Ge2BiSbTe5 (No. 8) / PW91 (remark: doubtful: it includes the strain energy of another functional's geometry) / energy relative to the composition-weighted average of Ge2Bi2Te5 and Ge2Sb2Te5 in their Cm forms 1.487 meV atom⁻¹